Simulation summary

Task: estimate the r²SCAN result for AlBeCo2 [#225].
Answer: root-mean-square Fermi speed ⟨v_F²⟩^(1/2) 6.35 10⁵ m/s, Drude plasma frequency for E ∥ a 5.87 eV, plasma frequency along the b axis 5.87 eV and plasma frequency ωp along c 5.87 eV

Q: What does r²SCAN give for SmCo2Si2 [I4/mmm]?
A: The root-mean-square Fermi speed ⟨v_F²⟩^(1/2) is 4.61 10⁵ m/s, the Drude plasma frequency for E ∥ a is 3.42 eV, the plasma frequency along the b axis is 3.42 eV and the plasma frequency ωp along c is 5.12 eV.

Task: estimate the r²SCAN result for CuAu-I-type IrMn.
Answer: root-mean-square Fermi speed ⟨v_F²⟩^(1/2) 5.43 10⁵ m/s, Drude plasma frequency for E ∥ a 5.55 eV, plasma frequency along the b axis 5.55 eV and plasma frequency ωp along c 4.18 eV

Task: estimate the r²SCAN result for Al3Ni2Sr [#63].
Answer: root-mean-square Fermi speed ⟨v_F²⟩^(1/2) 4.19 10⁵ m/s, Drude plasma frequency for E ∥ a 3.32 eV, plasma frequency along the b axis 3.27 eV and plasma frequency ωp along c 3.52 eV